With optB88-vdW//rev-vdW-DF2, we obtain for CH₃N(CH)CH(a) → CH₃NCH(a) + CH(a) on the nickel (111) surface (remark: the same calculation in rev-vdW-DF2 missed its lab check) an activation energy (E_a) relative to the adsorbed reactant state of 0.60 eV.
Calculations on gaseous In(allyl)3 (name: tris(allyl)indium) with ωB97M-V without VV10//ωB97X-D3(BJ) (remark: not checked against measurements) yield a static electronic polarizability (α_xx + α_yy + α_zz)/3 of 22.8 Å³.
With harmonic transition-state theory on RPBE//rev-vdW-DF2, we obtain for the reaction RhO(CH2CHCH2)* → RhO* + CH2CHCH2* on Rh(211) a log10 of the rate constant of the forward reaction in s⁻¹ at 200 °C of 11.6, a log10 of the rate constant of the forward reaction in s⁻¹ at 300 °C of 11.9, a log10 of the rate constant of the forward reaction in s⁻¹ at 400 °C of 12.0 and a log10 of the backward rate constant in site⁻¹ s⁻¹ at 300 °C and unit coverages of 5.9.
Calculations on a Zn atom (bonded to 4 O at 1.88 to 2.10 Å) in amorphous phase of In-Ga-Zn-O with 3:1:1 cation stoichiometry (quenched, defect-free, sample ID 3) with r2SCAN with semicore states (remark: such values missed their lab check; a learned potential made the glass; the sign means little, as η is near 1) yield a zinc-67 quadrupolar coupling C_Q of 24.1 MHz.
Calculations on a free-standing (01-11) film of 4 cation layers cut from hexagonal (P-3m1) La2O3 (indexed on a 3.9 × 3.9 × 6.1 Å cell, bare) with one-shot HSE06 on r2SCAN+rVV10 orbitals and geometries (remark: not checked against measurements; the k-mesh can miss a band edge) yield an electron affinity measured from the bulk E_C to the mean of the two surface vacuum levels of 0.39 eV.
Calculations on H at an interstitial site in low-density amorphous InGaZnO₄, ρ = 5.53 g cm⁻³ (168-atom supercell, sample 5) with HSE06 + transition-state theory with r2SCAN prefactors (remark: a learned potential made the glass; the activation energy is too high, to judge by measurements) yield a log₁₀(D / cm² s⁻¹) in charge state +1 at 100 °C of -21.4, a log₁₀(D / cm² s⁻¹) in charge state +1 at 200 °C of -17.2, a log₁₀(D / cm² s⁻¹) in charge state +1 at 300 °C of -14.5 and a log₁₀(D / cm² s⁻¹) in charge state +1 at 400 °C of -12.6.
Calculations on the etch step *Hf + *OH + HBr(g) → *Hf-Br + H2O(g) (HBr turning OH into H2O) on monoclinic HfO₂(001) after amination, with 3.8 bridging NH₂ and 3.8 bridging OH per nm² (1.06 nm² surface cell) with RPBE//r2SCAN+rVV10 (remark: not checked against measurements; the surface is metastable, as it has a lower form) yield a ΔE_ads before reaction (negative if bound) of 0.07 eV.
Calculations on one Kr atom in glassy HfSiO₄ (min.-energy site, 1 cell, d(center–nearest atom) = 2.59 Å in pristine glass, min. contact d(Kr···O) = 2.82 Å) with r2SCAN on r2SCAN+rVV10 geometries (remark: not checked against measurements; a learned potential made the glass) yield an insertion energy (from the gas phase, negative when bound) of 0.56 eV.